Simulation summary

PbSiO3 [Pnma] by DFT (r2SCAN) => formation energy per atom -2.35 eV/atom; vs measured: PbSiO3 (phase not stated): formation enthalpy -1145.7 kJ/mol, or -2.3749 eV/atom (298 K)
BaLa<sub>2</sub>ZnO<sub>5</sub> [No. 140] by DFT (r2SCAN) => formation energy per atom -3.07 eV/atom